Simulation summary

When a top Al atom (originally bonded to 3 F and 3 O) carrying 2 py (py = pyridine) on fluorinated α-Al₂O₃(0001) with 10.2 F/nm² (restructured surface, 1.37 nm² supercell) is calculated with r2SCAN+rVV10 (remark: a state may be metastable; the starting site has a lower form; the surface has many rebuilt forms, and lower ones may exist), the atomic charge of Al from Bader analysis is 2.58 e, the total Bader charge on the ligands is 0.16 e, the outward displacement of the Al atom is 0.81 angstrom, the shortest aluminum–surface bond length is 1.71 angstrom and the number of remaining Al–surface bonds is 3. When the added Al atom (originally bonded to 5 F) carrying 2 I (the surface has 2 F fewer) on AlF₃/α-AlF₃(011̄2) with one AlF₃ unit added (lateral cell area of 1.92 nm²) is calculated with r2SCAN+rVV10 (remark: a state may be metastable), the atomic charge of Al from Bader analysis is 2.47 e, the total Bader charge on the ligands is -1.41 e, the outward displacement of the Al atom is 0.25 angstrom, the shortest aluminum–surface bond length is 1.80 angstrom and the number of remaining Al–surface bonds is 3.